formula  symmetry  case  method  DOS within ~0.2 eV of E$_{F}$ [states/eV per atom]
trigonal Pt$_{2}$SnSe$_{6}$  P$\bar{3}$m1  uniaxially strained by +1% along [0001]  r2SCAN  0.127